First-principles data

reaction Ir(CH2CHCHCH2)(Cp)* → Ir(CH2CHCHCH2)* + (Cp)* on Ir(111) precovered with 7.4 O per nm², in-plane cell area 1.61 nm² | rev-vdW-DF2 (remark: this method missed its lab check on clean surfaces' barriers; DFT didn't follow the whole path; the clean surface's value is doubtful; it binds differently on the clean surface) | transition-state energy relative to that on the clean surface, both referenced to the gas phase 0.43 eV